Computed values

When Heusler Fe2VAl is calculated with r2SCAN, the volumetric mass density is 6.96 g/cm3, the E_hull (compound itself excluded from the hull) is -43 meV/atom and the atomisation energy per atom is 4.66 eV/atom.
When ScZr3N4 [Pm-3m] is calculated with PBEsol, the volumetric mass density is 6.69 g/cm3, the E_hull (compound itself excluded from the hull) is 0 meV/atom and the DOS at EF is 0.28 per eV per atom.
We ran r²SCAN+rVV10 on Pb2Bi23MnThTeSe18S3 [P1, No. 1] and found that its volumetric mass density is 7.97 g/cm3, its E_hull (compound itself excluded from the hull) is 46 meV/atom, its atomisation energy per atom is 3.20 eV/atom and its DOS at EF is 0.15 per eV per atom.
We ran r²SCAN+rVV10 on Tl2ThI6 [C2/c] and found that its volumetric mass density is 6.58 g/cm3, its E_hull (compound itself excluded from the hull) is 25 meV/atom and its atomisation energy per atom is 3.27 eV/atom.
When K3SnBS5 [P-1, No. 2] is calculated with r²SCAN+rVV10, the volumetric mass density is 2.47 g/cm3 and the atomisation energy per atom is 3.82 eV/atom.
When AgBeGaTe3 [Cm, No. 8] is calculated with r²SCAN+rVV10, the volumetric mass density is 5.77 g/cm3, the E_hull (compound itself excluded from the hull) is 26 meV/atom and the atomisation energy per atom is 3.26 eV/atom.
When Mg4Ru7Ge6 [Im-3m, No. 229] is calculated with r2SCAN, the volumetric mass density is 7.78 g/cm3, the E_hull (compound itself excluded from the hull) is 143 meV/atom, the atomisation energy per atom is 4.55 eV/atom and the DOS at EF is 0.76 per eV per atom.
We ran r²SCAN+rVV10 on TaTe4 [P4/ncc, No. 130] and found that its volumetric mass density is 7.76 g/cm3, its E_hull (compound itself excluded from the hull) is -21 meV/atom, its atomisation energy per atom is 3.97 eV/atom and its DOS at EF is 0.15 per eV per atom.
We ran r2SCAN on Hg4Ti2Te3S [P-3m1] and found that its volumetric mass density is 8.21 g/cm3, its E_hull (compound itself excluded from the hull) is 55 meV/atom, its atomisation energy per atom is 2.66 eV/atom and its DOS at EF is 0.37 per eV per atom.
We ran r2SCAN on La4Nd2O9 [C2/m, No. 12] and found that its volumetric mass density is 6.78 g/cm3 and its E_hull (compound itself excluded from the hull) is 4 meV/atom.
When Ni5CuP4 [I-4m2] is calculated with r2SCAN, the volumetric mass density is 5.93 g/cm3, the E_hull (compound itself excluded from the hull) is 60 meV/atom, the atomisation energy per atom is 4.46 eV/atom and the DOS at EF is 0.61 per eV per atom.
When Al2PBr3 [I-42d, No. 122] is calculated with r2SCAN, the volumetric mass density is 3.22 g/cm3, the E_hull (compound itself excluded from the hull) is 33 meV/atom and the atomisation energy per atom is 3.48 eV/atom.